[DFT (LDA)] WMo7N8 in Cm: electronic DOS in a window of about ±0.4 eV centered on the Fermi energy = 0.403 states/eV per atom
[DFT (LDA)] hexagonal TaWSe4 in P-6m2, No. 187, substitutional arsenic impurity at the selenium site (AsSe) (next to 3 W), 6.25% As doping, +0.5% biaxial strain in the (0001) plane (remark: doubtful): electronic DOS in a window of about ±0.4 eV centered on the Fermi energy = 0.481 states/eV per atom
[LAK] tetragonal Ca4AlBi in P4mm, No. 99, substitutional sodium impurity at the calcium site (NaCa) (5-fold site), sublattice concentration 1/16: electronic DOS in a window of about ±0.4 eV centered on the Fermi energy = 0.512 states/eV per atom
[DFT (r2SCAN)] tetragonal TiCrN2 in P4/mmm, No. 123, substitutional nickel impurity at the chromium site (NiCr), sublattice concentration 1/8: electronic DOS in a window of about ±0.4 eV centered on the Fermi energy = 0.325 states/eV per atom, spin polarization around the Fermi energy = -30.06 %, largest local magnetic moment (spin contribution) = 2.768 μB
[GFN1-xTB (tight binding)] orthorhombic GeSi3C3Sn in Pmm2, No. 25: electronic DOS in a window of about ±0.4 eV centered on the Fermi energy = 0.170 states/eV per atom
[DFT (PBEsol)] L12 PtCu3, neutral copper vacancy defect (VCu), 32-atom supercell: electronic DOS in a window of about ±0.4 eV centered on the Fermi energy = 0.445 states/eV per atom
[SCAN] monoclinic TiSnSSe3 in Pm, No. 6: electronic DOS in a window of about ±0.4 eV centered on the Fermi energy = 0.214 states/eV per atom
[DFT (PBE)] rhombohedral Ga2SbBi in R3m, No. 160, substitutional tellurium impurity at the bismuth site (TeBi), doped with 25% tellurium: electronic DOS in a window of about ±0.4 eV centered on the Fermi energy = 0.182 states/eV per atom
[DFT (PBEsol)] trigonal ZrTi2N3 in P-3m1, No. 164, substitutional molybdenum impurity at the titanium site (MoTi), sublattice concentration 1/8: electronic DOS in a window of about ±0.4 eV centered on the Fermi energy = 0.391 states/eV per atom
[DFT (r2SCAN)] TiTaSi4 in F222: electronic DOS in a window of about ±0.4 eV centered on the Fermi energy = 0.256 states/eV per atom
[WC] hexagonal Co5Cu in P-62m, No. 189, substitutional nickel impurity at the copper site (NiCu), doped with 25% nickel: electronic DOS in a window of about ±0.4 eV centered on the Fermi energy = 0.878 states/eV per atom, spin polarization around the Fermi energy = -55.22 %, total spin moment ms of the cell = 32.42 μB, largest local magnetic moment (spin contribution) = 1.596 μB
[PBE+D3(BJ)] trigonal ZrSnSe3Te in P3m1, No. 156, substitutional antimony impurity at the tin site (SbSn), sublattice concentration 1/4: electronic DOS in a window of about ±0.4 eV centered on the Fermi energy = 0.243 states/eV per atom
[DFT (PBE)] orthorhombic La2Au3Sb in Pmm2, No. 25, (001) biaxial strain ε∥ = +1%, ordered-cell indexing: electronic DOS in a window of about ±0.4 eV centered on the Fermi energy = 0.581 states/eV per atom
[DFT (LDA)] IrPd2NiGe2 in P21/m, neutral Ir-on-Pd antisite (7-fold site), 24-atom cell: electronic DOS in a window of about ±0.4 eV centered on the Fermi energy = 0.480 states/eV per atom
[vdW-DF-cx] tetragonal La4Au2CuAgAl12 in I4mm, No. 107: electronic DOS in a window of about ±0.4 eV centered on the Fermi energy = 0.294 states/eV per atom, energy relative to the composition-weighted average of La2AuAgAl6 and La2AuCuAl6 in their P4mm forms = -0.910 meV per atom
[DFT (PBEsol)] monoclinic TiNb2TaC4 in P2/m, No. 10, neutral tantalum-on-niobium antisite (TaNb) (site 2 of 2), 32-atom supercell: electronic DOS in a window of about ±0.4 eV centered on the Fermi energy = 0.328 states/eV per atom
[PBE+D3] Ga3P2Sb in P3m1, neutral P vacancy (site 2 of 2), 24-atom cell: electronic DOS in a window of about ±0.4 eV centered on the Fermi energy = 0.138 states/eV per atom
[WC] Ag5CuSn2 in Pm, Au substituting for Ag (site 2 of 5), under +0.8% of biaxial strain in the (001) plane (on the ordered crystal's own axes), 5% Au: electronic DOS in a window of about ±0.4 eV centered on the Fermi energy = 0.257 states/eV per atom
[TPSS] orthorhombic Al2In2Sb3N in Cmm2, No. 35 (remark: doubtful: this method may have relaxed the cell to another structure than the given one): electronic DOS in a window of about ±0.4 eV centered on the Fermi energy = 0.268 states/eV per atom
[DFT (r2SCAN)] monoclinic Hf4ZrTi2IrSi8 in Pm, No. 6, substitutional sodium impurity at the hafnium site (NaHf) (site 3 of 4), doped with 25% sodium: electronic DOS in a window of about ±0.4 eV centered on the Fermi energy = 0.362 states/eV per atom
[GFN1-xTB (tight binding)] monoclinic GeSi9C4 in Cm, No. 8: electronic DOS in a window of about ±0.4 eV centered on the Fermi energy = 0.117 states/eV per atom
[MS2] IrO2 in P42/mnm, neutral H interstitial, under +0.75% of biaxial strain in the (001) plane, 24-atom cell: electronic DOS in a window of about ±0.4 eV centered on the Fermi energy = 0.443 states/eV per atom
[DFT (PBEsol)] tetragonal InLiO in P4/mmm, No. 123, neutral indium vacancy defect (VIn), 24-atom supercell: electronic DOS in a window of about ±0.4 eV centered on the Fermi energy = 0.209 states/eV per atom
[WC] hexagonal W3AlC2 in P6_3/mmc, No. 194: electronic DOS in a window of about ±0.4 eV centered on the Fermi energy = 0.651 states/eV per atom